DFT results

At the optB88-vdW on rev-vdW-DF2 geometries level, an ordered monolayer of the alcohol C8H18O (R-OH → RO* + H*, R = octyl, H* on a surface anion) on bare rutile TiO₂(110) (remark: this kind of calculation missed its lab check; sensitive to the slab's thickness; at one density or more, protons moved, so the layer isn't quite the equation's product) shows a surface coverage that minimizes the energy per molecule (out of 2.61, 3.49 and 5.23) of 3.49 molecules/nm². At the BEEF-vdW on rev-vdW-DF2 geometries level, an ordered monolayer of the silanetriol C12H28O3Si (O-H* + R-Si(OH)3 → O-Si(OH)2R* + H2O, R = dodecyl) on hydroxylated monoclinic ZrO₂(1̄11) with 4.5 bridging OH per nm² (remark: this kind of calculation missed its lab check; the silanes aren't cross-linked; at one density or more, includes a rearrangement of the surface; at one density or more, protons moved, so the layer isn't quite the equation's product) shows an optimal packing density in terms of energy per molecule, comparing 2.25 and 4.51 of 2.25 molecules/nm². At the optB88-vdW on rev-vdW-DF2 geometries level, an ordered monolayer of the amine C4H11N (R-NH2 → RNH2*, R = butyl) on bare Cu(110) (remark: this kind of calculation missed its lab check) shows a surface coverage that minimizes the energy per molecule (out of 3.72, 4.46 and 5.58) of 3.72 molecules/nm². According to r²SCAN+rVV10 on rev-vdW-DF2 geometries, an ordered monolayer of the phosphonic acid C6H7O3P (R-PO(OH)2 → RPO3H* + ½ H2, R = phenyl) on bare Al(111) (remark: this kind of calculation missed its lab check) has a surface coverage that minimizes the energy per molecule (out of 3.63, 4.15 and 4.84) of 3.63 molecules/nm². At the BEEF-vdW on rev-vdW-DF2 geometries level, an ordered monolayer of the sulfonic acid C6H6O3S (R-SO3H → RSO3* + H*, R = phenyl, H* on a surface anion) on unmodified GaN (101̄0) surface (remark: this kind of calculation missed its lab check) shows a surface coverage that minimizes the energy per molecule (out of 2.43, 3.04 and 4.06) of 2.43 molecules/nm². According to optB88-vdW on rev-vdW-DF2 geometries, an ordered monolayer of the phosphonic acid C12H24F3O3P (R-PO(OH)2 → RPO3H* + ½ H2, R = 12,12,12-trifluorododecyl) on clean Ni(111) single-crystal surface (remark: this kind of calculation missed its lab check) has a surface coverage that minimizes the energy per molecule (out of 3.21, 3.85 and 4.81) of 3.21 molecules/nm². At the rev-vdW-DF2 level, an ordered monolayer of the carboxylic acid C12H22O2 (R-COOH → RCOO* + ½ H2, R = undec-10-enyl) on unmodified RuAl (110) surface (remark: this kind of calculation missed its lab check; r2SCAN+rVV10's magnetism here may be an artefact) shows a surface coverage that minimizes the energy per molecule (out of 3.19, 3.99 and 5.32) of 5.32 molecules/nm². According to BEEF-vdW on rev-vdW-DF2 geometries, an ordered monolayer of the carboxylic acid C5H10O2 (R-COOH → RCOO* + H*, R = butyl, H* on a surface anion) on bare tetragonal SrTiO3(001), TiO2-ended (remark: this kind of calculation missed its lab check) has an optimal packing density in terms of energy per molecule, comparing 3.3 and 4.95 of 3.30 molecules/nm². At the BEEF-vdW on rev-vdW-DF2 geometries level, an ordered monolayer of the silanetriol C12H25F3O3Si (O-H* + R-Si(OH)3 → O-Si(OH)2R* + H2O, R = 12,12,12-trifluorododecyl) on β-Si3N4(0001) with 6.0 OH and 6.0 NH per nm² (remark: this kind of calculation missed its lab check; the silanes aren't cross-linked) shows an optimal packing density in terms of energy per molecule, comparing 2 and 4 of 2.00 molecules/nm². At the rev-vdW-DF2 level, an ordered monolayer of the phosphonic acid C6H7O3P (R-PO(OH)2 → RPO3* + H2, R = phenyl) on clean Au(111) single-crystal surface (remark: this kind of calculation missed its lab check; without the herringbone reconstruction) shows a surface coverage that minimizes the energy per molecule (out of 3.43, 3.92 and 4.58) of 4.58 molecules/nm². At the optB88-vdW on rev-vdW-DF2 geometries level, an ordered monolayer of the phosphonic acid C11H26NO3P (R-PO(OH)2 → RPO3H* + H*, R = 11-aminoundecyl, H* on a surface anion) on bare α-Al2O3(0001) (remark: this kind of calculation missed its lab check; at one density or more, protons moved, so the layer isn't quite the equation's product; at one density or more, includes a rearrangement of the surface) shows a surface coverage that minimizes the energy per molecule (out of 2.56, 3.41 and 5.11) of 2.56 molecules/nm². At the r²SCAN+rVV10 on rev-vdW-DF2 geometries level, an ordered monolayer of the aminosilane C14H16F17NSi (O-H* + R-SiMe2(NMe2) → O-SiMe2R* + HNMe2, R = 1H,1H,2H,2H-perfluorodecyl) on Si(111), with one OH on each top Si atom (remark: this kind of calculation missed its lab check) shows a surface coverage that minimizes the energy per molecule (out of 2.23, 2.61 and 3.13) of 2.23 molecules/nm². According to BEEF-vdW on rev-vdW-DF2 geometries, an ordered monolayer of the alcohol C10H5F17O (R-OH → RO* + ½ H2, R = 1H,1H,2H,2H-perfluorodecyl) on clean Rh(111) single-crystal surface (remark: this kind of calculation missed its lab check) has a surface coverage that minimizes the energy per molecule (out of 2.3, 2.68 and 3.22) of 2.68 molecules/nm². According to BEEF-vdW on rev-vdW-DF2 geometries, an ordered monolayer of the phosphonic acid C8H19O3P (R-PO(OH)2 → RPO3H* + H*, R = octyl, H* on a surface anion) on bare Ga₂O₃(010) in its β phase (remark: this kind of calculation missed its lab check; at one density or more, protons moved, so the layer isn't quite the equation's product; at one density or more, includes a rearrangement of the surface) has a surface coverage that minimizes the energy per molecule (out of 1.46, 2.91 and 4.37) of 1.46 molecules/nm².